First-principles data

1. BaCaNI (Pmm2): GGA-PBEsol density of states within about 0.2 eV of the Fermi level 0.116 states/eV per atom